Simulation summary

the elementary step CNH* + * → NH* + C* on Ru(0001) was studied in r2SCAN+rVV10//rev-vdW-DF2 (remark: the same calculation in rev-vdW-DF2 missed its lab check), where its activation energy from the adsorbed reactant equals 0.97 eV.
Within B3LYP-D4/C-PCM with no outer waters, aqueous [Co(NH3)3(OH)(H2O)2]²⁺ (octahedral, singlet) is found to have a shortest bond length from Co to ammonia of 1.928 Å, a longest bond length from Co to ammonia of 1.977 Å, a r(Co-OH) of 1.874 Å and a distance between cobalt and the coordinated water oxygen of 1.986 Å.
Within HSE06-D3(BJ)//r2SCAN+rVV10, the reaction Hf(NMe2)4 → Hf(NMe2)3* + NMe2* (Hf(NMe2)4 = tetrakis(dimethylamido)hafnium) at a full inhibitor layer of acetic acid (bound by AcOH + OH* → C2H3O2* + H2O; 4.1 per nm²), less one molecule per cell, on amorphous MoO3 with 4.1 OH per nm² (a model of molybdenum's native oxide) (1.46 nm² cell) (remark: not checked against measurements; a structure isn't fully relaxed; from a constrained structure, not a true saddle; one patch of a glass that a learned potential made; the reference layer relaxed to a lower form) is found to have an energy of the transition state with respect to the separated reactants of -1.37 eV and a shift of the transition-state energy by the inhibitor, inhibited less uninhibited surface, each at its best site of -0.56 eV.
an O vacancy holding two H in amorphous In-Ga oxide (In:Ga = 1:1) was studied in DD-PBE0 (remark: a learned potential made the glass; not checked against measurements; a larger cell would probably lower r2SCAN's barrier at some sites), where its standard deviation across sites of the lowest single-step barrier for H2 formation from two metal-bound H atoms in charge state 0 equals 0.15 eV.